First-principles data

| formula | symmetry | method | ΔH_f [eV per atom] |
|---|---|---|---|
| orthorhombic FrRaBi | Pnma | r2SCAN+rVV10 | -0.83 |